DFT results

The (0001) surface of Y2O3 in R-3c (14.9 Å film) was studied in HSE06@PBE, where its ionization energy equals 4.68 eV.